Simulation summary

[MACE-MPA-0+D3(BJ) (machine-learned potential)] Al2AsP (space group R3m): formation energy = -0.50 eV per atom
[r²SCAN] cobalt platinum nickel germanide CoPt2NiGe4 (space group Pm): lattice constant a = 5.423 Å, lattice constant b = 3.580 Å, lattice constant c = 6.062 Å, density = 11.26 g/cm³, mean distance to the nearest neighbour = 2.383 Å, β of the conventional cell = 90.25 °